Calculated properties

In(CH3O)Cl2···CH3OH precursor complex on the gas-phase protolysis pathway to In(CH3O)2Cl + HCl, singlet state by ωB97X-D3(BJ) -> In–Cl separation for the bond that undergoes scission in the reaction 2.32 Å, bond order (Mayer) of the In–Cl bond broken on going from reactants to products 0.98, H–O separation for the bond that undergoes scission in the reaction 0.97 Å, bond order (Mayer) of the H–O bond broken on going from reactants to products 0.95, In–O distance (bond formed in the reaction) 2.27 Å, Mayer bond order of the In–O bond formed in the reaction 0.29